- trigonal PbSe$_2$Sn$_2$Te (No. 156): PET-OMAD-S (machine-learned potential) C$_{44}$ 41.70 GPa, VRH Poisson's ratio 0.287, isotropic aggregate V$_P$ 3.302 km s⁻¹, S-wave velocity of the polycrystalline material 1.804 km s⁻¹, Θ$_D$ (elastic) 196.0 K
- rhombohedral Au$_3$NbS$_3$Te (No. 160): PET-OMat-S+D3(BJ) (machine-learned potential) C$_{44}$ 21.37 GPa, maximum zone-centre phonon frequency ω$_{max}$ of the modelled cell 365.2 1/cm, VRH Poisson's ratio 0.290, isotropic aggregate V$_P$ 2.842 km s⁻¹, S-wave velocity of the polycrystalline material 1.546 km s⁻¹, Θ$_D$ (elastic) 173.5 K
- tetragonal CuHgZr$_2$ (No. 123): PET-OMat-S (machine-learned potential) C$_{44}$ 48.43 GPa, VRH Poisson's ratio 0.391, isotropic aggregate V$_P$ 3.813 km s⁻¹, S-wave velocity of the polycrystalline material 1.614 km s⁻¹, Θ$_D$ (elastic) 202.1 K
- trigonal CsGeSb (No. 156): PET-MAD-S 1.6+D3(BJ) (machine-learned potential) C$_{44}$ 19.18 GPa, VRH Poisson's ratio 0.234, isotropic aggregate V$_P$ 3.005 km s⁻¹, S-wave velocity of the polycrystalline material 1.771 km s⁻¹, Θ$_D$ (elastic) 178.0 K
- tetragonal CaGa$_2$GePd (No. 107): MACE-MPA-0 (machine-learned potential) C$_{44}$ 25.08 GPa, VRH Poisson's ratio 0.342, isotropic aggregate V$_P$ 3.760 km s⁻¹, S-wave velocity of the polycrystalline material 1.841 km s⁻¹, Θ$_D$ (elastic) 227.6 K
- cubic Al$_2$CoFe (No. 225): r2SCAN C$_{44}$ 160.0 GPa, VRH Poisson's ratio 0.211, isotropic aggregate V$_P$ 7.930 km s⁻¹, S-wave velocity of the polycrystalline material 4.798 km s⁻¹, Θ$_D$ (elastic) 702.7 K
- rhombohedral Cd$_2$Mg$_5$S$_7$ (No. 160): MACE-MPA-0+D3(BJ) (machine-learned potential) C$_{44}$ 14.63 GPa, VRH Poisson's ratio 0.370, isotropic aggregate V$_P$ 5.299 km s⁻¹, S-wave velocity of the polycrystalline material 2.408 km s⁻¹, Θ$_D$ (elastic) 283.3 K
- tetragonal N$_7$Sc$_6$Y (No. 139): PET-OMAD-S (machine-learned potential) C$_{44}$ 153.2 GPa, VRH Poisson's ratio 0.185, isotropic aggregate V$_P$ 9.279 km s⁻¹, S-wave velocity of the polycrystalline material 5.769 km s⁻¹, Θ$_D$ (elastic) 835.3 K
- hexagonal RbS$_4$TlY$_2$ (No. 187): PET-OMAD-S (machine-learned potential) C$_{44}$ 25.06 GPa, VRH Poisson's ratio 0.263, isotropic aggregate V$_P$ 4.128 km s⁻¹, S-wave velocity of the polycrystalline material 2.340 km s⁻¹, Θ$_D$ (elastic) 262.6 K
- tetragonal AuRu (No. 129): PET-OMat-S (machine-learned potential) C$_{44}$ 44.97 GPa, VRH Poisson's ratio 0.352, isotropic aggregate V$_P$ 4.068 km s⁻¹, S-wave velocity of the polycrystalline material 1.942 km s⁻¹, Θ$_D$ (elastic) 258.4 K
- trigonal RuV$_2$ (No. 164): MACE-MPA-0 (machine-learned potential) C$_{44}$ 104.0 GPa, VRH Poisson's ratio 0.330, isotropic aggregate V$_P$ 6.700 km s⁻¹, S-wave velocity of the polycrystalline material 3.375 km s⁻¹, Θ$_D$ (elastic) 472.6 K
- BeHg2STe2 (P63mc): PBEsol C$_{44}$ 11.34 GPa, VRH Poisson's ratio 0.359, isotropic aggregate V$_P$ 3.160 km s⁻¹, S-wave velocity of the polycrystalline material 1.481 km s⁻¹, Θ$_D$ (elastic) 165.1 K